Simulation summary

DFT-r2SCAN gives AlMo₂Si₅Tc (I4mm) a volume of 13.4 Å³ per atom.